Calculations on Cr17FeSi36 (space group P4/mmm) with r2SCAN yield a formation energy of -0.25 eV per atom. Calculations on Nb6Zr20CaN27 (space group C2/m) with r2SCAN yield a formation energy of -1.76 eV per atom. With r²SCAN+rVV10, we obtain for orthorhombic GeS (space group Pnma) a formation energy of -0.26 eV per atom. As measured, it has a formation enthalpy of -69 kJ/mol (orthorhombic). With r2SCAN, we obtain for Ba3Te2O7 (space group C2/c) a formation energy of -2.17 eV per atom. With r²SCAN+rVV10, we obtain for Bi2PbO4 (space group C2/m) a formation energy of -1.19 eV per atom. Calculations on TiTaVIr3Ge2Bi (space group Cm) with r2SCAN yield a formation energy of -0.55 eV per atom. Calculations on ReW5RbAsTe7 (space group P1) with r2SCAN yield a formation energy of -0.17 eV per atom. With r2SCAN, we obtain for Hf2S (space group P6_3/mmc) a formation energy of -1.17 eV per atom. With r²SCAN+rVV10, we obtain for Ag4Nd3LaCl16 (space group P-4) a formation energy of -2.04 eV per atom. Calculations on SnSiO2F4 (space group P-1) with r²SCAN+rVV10 yield a formation energy of -2.75 eV per atom. Calculations on Ni2TaTe3 (space group P2_1/m) with r²SCAN+rVV10 yield a formation energy of -0.38 eV per atom. Calculations on Ga2CaSb2 (space group R-3m) with r2SCAN yield a formation energy of -0.56 eV per atom. Calculations on GaO (space group Pnnm) with HSE06 yield a formation energy of -1.65 eV per atom. Calculations on NaBa2AlO4 (space group Pnma) with HSE06 yield a formation energy of -2.62 eV per atom. Calculations on Ti2ON2 (space group P1) with r2SCAN yield a formation energy of -2.13 eV per atom. Calculations on CsBS4 (space group P4/ncc) with r²SCAN+rVV10 yield a formation energy of -0.68 eV per atom. Calculations on Zn3CdSeS3 (space group Cm) with r2SCAN yield a formation energy of -0.90 eV per atom. Calculations on AlIr2Mg2 (space group I4/mmm) with r2SCAN yield a formation energy of -0.66 eV per atom. Calculations on Ti5HfBaO3N5 (space group I4/mmm) with r2SCAN yield a formation energy of -2.45 eV per atom. Calculations on RhAlBi2O6 (space group R3) with HSE06 yield a formation energy of -1.50 eV per atom. With r2SCAN, we obtain for Bi2PaCa (space group R-3m) a formation energy of -0.70 eV per atom. Calculations on Ga2ZnCu3Ni8Ge5 (space group Amm2) with r2SCAN yield a formation energy of -0.17 eV per atom. With r2SCAN, we obtain for Ti3Cd2B4 (space group Immm) a formation energy of -0.68 eV per atom. With r2SCAN, we obtain for InCuPt2 (space group P4/mmm) a formation energy of -0.43 eV per atom.